ωB97M-V//r²SCAN+rVV10 gives the reaction Mo(CO)6 → Mo(CO)5* + CO (neutral ligand's displacement) on α-cristobalite SiO2(101) terminated by 4.9 non-geminal single silanol groups per nm² (cell cross-section 1.63 nm² parallel to the surface) (remark: not checked against measurements) an activation barrier (from the adsorbed state) of 1.32 eV, a transition-state energy (relative to the separated reactants) of 0.75 eV, a reverse barrier (from the adsorbed products) of 0.64 eV and an overall barrier (largest rise from any state to a later one, desorption included) of 1.32 eV.
optB88-vdW//r²SCAN+rVV10 predicts that the reaction SiMe2(tBu)(NMe2) → SiMe2(tBu)* + NMe2* (SiMe2(tBu)(NMe2) = (tert-butyl)(dimethylamino)dimethylsilane) on clean TiN(100) surface (cell footprint 1.16 nm²) (remark: r2SCAN+rVV10 missed its lab check on barriers) has an activation barrier (from the adsorbed state) of 1.61 eV and a transition-state energy (relative to the separated reactants) of 0.55 eV.
RPBE//r²SCAN+rVV10 predicts that the reaction NH3(g) + CH3* → NH2* + CH4(g) (exchange with a surface group; the molecule's H atom bonds to the surface group's C atom, and the rest of the molecule stays on the surface) at a surface Sc atom next to Ga on otherwise H-covered GaN(0001) (H on three top atoms in four, a neighbouring Ga bears H, 1.05 nm² cell) (remark: not checked against measurements) has an activation barrier (from the adsorbed state) of 0.40 eV, a transition-state energy (relative to the separated reactants) of -0.83 eV and a reverse barrier (from the adsorbed products) of 1.04 eV.
HSE06-D3(BJ)//r²SCAN+rVV10 predicts that the reaction Ge2H6(g) → GeH3* + GeH3* (dissociative adsorption) at the two atoms of one dimer (bare Si and bare Si) on H-covered silicon (001) surface with 2×1 periodicity, apart from the reaction site, containing one subsurface Sb atom just under the reaction site (cell cross-section 2.36 nm² parallel to the surface) (remark: r2SCAN+rVV10 missed its lab check on barriers) has an activation barrier (from the adsorbed state) of 0.70 eV, a transition-state energy (relative to the separated reactants) of 0.06 eV, a reverse barrier of 1.86 eV and an overall barrier (largest rise from any state to a later one) of 0.70 eV.
HSE06-D3(BJ)//r²SCAN+rVV10 gives the reaction N-H* + N-SiH(NMe2)2* → (N)2SiH(NMe2)* + HNMe2 (later ligand exchange; following N-H* + SiH(NMe2)3 → N-SiH(NMe2)2* + HNMe2; the grafted Si is bonded to one NH of the surface) on (0001) surface of β-Si3N4 covered by 6.0 NH2 and 6.0 NH per nm² (cell cross-section 1.50 nm² parallel to the surface) (remark: r2SCAN+rVV10 missed its lab check on barriers; a lower path may exist; may be largely strain) an activation barrier of 2.41 eV, a reverse barrier (from an intermediate) of 1.38 eV and an overall barrier (largest rise from any state to a later one, desorption included) of 2.41 eV.
HSE06-D3(BJ)//r²SCAN+rVV10 predicts that the reaction SiH4(g) → SiH3* + H* (dissociative adsorption; SiH3 goes to the C atom and H to the Si atom) at an atom of a step's edge and a top atom bonded to it (bare C and bare Si) on 4H-SiC(0001) with bilayer-height steps and H termination away from the reaction site (cell cross-section 2.62 nm² parallel to the surface) (remark: r2SCAN+rVV10 missed its lab check on barriers) has an activation barrier (from the adsorbed state) of 0.09 eV, a transition-state energy (relative to the separated reactants) of -0.47 eV and a reverse barrier of 2.41 eV.
HSE06-D3(BJ)//r²SCAN+rVV10 gives the reaction butanal → C4H7O* + H* (as an enolate) on amorphous WO3 slab with a surface OH density of 4.1 per nm², modeling the native oxide on tungsten (cell footprint 1.46 nm²) (remark: r2SCAN+rVV10 missed its lab check on barriers; a lower path may exist; one patch of a glass that a learned potential made) an activation barrier (from the adsorbed state) of 1.33 eV and a transition-state energy (relative to the separated reactants) of 0.34 eV.
r²SCAN+rVV10 gives the reaction O-H* + Sn(OMe)4 → O-Sn(OMe)3* + MeOH (first ligand exchange) on hydroxylated (0001) surface of wurtzite-type ZnO, bearing 5.6 bridging OH groups per square nanometre (cell cross-section 1.08 nm² parallel to the surface) (remark: this method missed its lab check on barriers; other bonds change too; the polar slab has an unscreened field) an activation barrier (from the adsorbed state) of 0.70 eV and an overall barrier (largest rise from any state to a later one, desorption included) of 1.38 eV.
r²SCAN+rVV10 predicts that the reaction BH3(g) → BH2* + H* (dissociative adsorption) at the two atoms of the upper terrace's last dimer (bare Si and bare Si) on otherwise hydrogen-terminated Si(001) 2x1 surface with rebonded SB-type steps (cell cross-section 4.73 nm² parallel to the surface) (remark: this method missed its lab check on barriers) has an activation barrier (from the adsorbed state) of 0.08 eV, a transition-state energy (relative to the separated reactants) of -2.16 eV and a reverse barrier of 0.03 eV.
r²SCAN+rVV10 gives the reaction Ga(CH3)3(g) → Ga(CH3)2* + CH3* (dissociative adsorption; Ga(CH3)2 goes to the N rest atom and CH3 to the Ga adatom) at an adatom and the nearest rest atom (bare Ga and bare N) on clean GaN(000-1)-(2×2) with Ga adatoms (cell cross-section 1.05 nm² parallel to the surface) (remark: this method missed its lab check on barriers) an activation barrier (from the adsorbed state) of 0.02 eV, a transition-state energy (relative to the separated reactants) of -2.24 eV and a reverse barrier of 1.26 eV.
r²SCAN+rVV10 gives the reaction C2H3O2* + H2 → AcOH + H* at a full inhibitor layer of acetic acid (bound by AcOH + OH* → C2H3O2* + H2O; 4.5 per nm²) on hydroxylated monoclinic ZrO2(-111) with 4.5 bridging OH nm⁻² (cell footprint 1.33 nm²) (remark: this method missed its lab check on layers' densities and losses; an unconfirmed saddle) an activation barrier (from the adsorbed state) of 1.16 eV and a transition-state energy (relative to the separated reactants) of 0.94 eV.
RPBE//r²SCAN+rVV10 gives the reaction Sn (adatom) + Sb (top layer) → Sn (top layer) + Sb (adatom) (an adatom's exchange into the top layer) on adsorbate-free Sb-terminated Si(001) surface with 2×1 periodicity (cell cross-section 2.36 nm² parallel to the surface) (remark: not checked against measurements; a spin crossing wasn't calculated; the path was followed in a higher electronic state) an activation barrier of 0.99 eV and a reverse barrier of 0.32 eV.
rev-vdW-DF2//r²SCAN+rVV10 gives the etch step (*Ge)(*GeH)2GeH + H2O(g) → (*Ge)(*GeH)GeH(OH) + *GeH2 (H2O breaking the Ge-Ge chain bond) on Ge(110) with a single hydrogen atom chemisorbed on each first-layer germanium atom (computational cell spanning 1.36 nm² in the surface plane) (remark: r2SCAN+rVV10 missed its lab check on barriers) an activation barrier (from the adsorbed state) of 1.76 eV, a transition-state energy (relative to the separated reactants) of 1.63 eV, a reverse barrier of 0.66 eV and an overall barrier (largest rise from any state to a later one) of 1.76 eV.
r²SCAN+rVV10 predicts that the reaction [C5H4N]* + Mo(NtBu)2(NMe2)2 → NMe2* + [C5H4N]Mo(NtBu)2(NMe2)* (Mo(NtBu)2(NMe2)2 = bis(tert-butylimido)bis(dimethylamido)molybdenum) at a full inhibitor layer of pyridine (bound by pyridine → C5H4N* + ½ H2; 4.6 per nm²), less one molecule per cell, on clean (110) surface of molybdenum (cell footprint 1.54 nm²) (remark: not checked against measurements; from a constrained structure, not a true saddle; its electronic state is in doubt) has an activation barrier (from the adsorbed state) of 1.79 eV.
rev-vdW-DF2//r²SCAN+rVV10 predicts that the reaction O-H* + Si(OEt)4 → O-Si(OEt)3* + EtOH (first ligand exchange) on amorphous InGaZnO4 with 6.9×10¹⁴ OH/cm² (cell cross-section 1.16 nm² parallel to the surface) (remark: r2SCAN+rVV10 missed its lab check on barriers; a more strongly bound state lies off this path; one patch of a glass that a learned potential made) has an activation barrier (from the adsorbed state) of 0.70 eV.
HSE06-D3(BJ)//r²SCAN+rVV10 gives the reaction SiH3CH3(g) → SiH2CH3* + H* (dissociative adsorption; SiH2CH3 goes to the Ge atom and H to the Si atom) at the two atoms of one dimer (bare Si and bare Ge) on clean Si(001)-(2×1) surface (cell cross-section 2.36 nm² parallel to the surface) (remark: r2SCAN+rVV10 missed its lab check on barriers) an activation barrier (from the adsorbed state) of 0.50 eV, a transition-state energy (relative to the separated reactants) of -0.28 eV, a reverse barrier of 1.84 eV and an overall barrier (largest rise from any state to a later one) of 0.50 eV.